Crystal; Symmetry; Case; Theory; Remark; Result
cubic Cs2BiF6; Fm-3m; -; DFT (PBEsol); doubtful: the average over energy may be far from the value at the Fermi level itself, and can even change the other way; density of states within about 0.2 eV of the Fermi energy 0.543 states/eV per atom
monoclinic Ti2CoIn; C2/m; (110) face, 9.0 Å thick; r2SCAN meta-GGA; -; density of states within about 0.2 eV of the Fermi energy 0.736 states/eV per atom
orthorhombic TiTaNi2Si2; Amm2; (010) face, 7.9 Å thick; DFT (PBEsol); -; density of states within about 0.2 eV of the Fermi energy 0.782 states/eV per atom
monoclinic Mg8Pt2Ni; C2/m; (110) face, 4.3 Å thick; r2SCAN meta-GGA; -; density of states within about 0.2 eV of the Fermi energy 0.509 states/eV per atom
CaMgPt2Al; -; (100) thin film, approximately 10 Å thick; HSE06 hybrid DFT; doubtful; density of states within about 0.2 eV of the Fermi energy 0.343 states/eV per atom
Ag8P; I4/mmm; -; DFT (PBEsol); -; "density of states within about 0.2 eV of the Fermi energy 0.274 states/eV per atom; Voigt–Reuss–Hill shear modulus 28.38 GPa; Young's modulus (Voigt–Reuss–Hill average) 78.87 GPa; c11 172.0 GPa; c12 80.71 GPa; c13 107.0 GPa"
orthorhombic Ca3In3Sn2; Cmcm; (110) face, 8.7 Å thick; HISS; -; density of states within about 0.2 eV of the Fermi energy 0.519 states/eV per atom
Ta3TiC4; -; (11-20) thin film, ~8 Å slab cut parallel to the {110} planes of the cubic parent structure; EV93; -; density of states within about 0.2 eV of the Fermi energy 0.337 states/eV per atom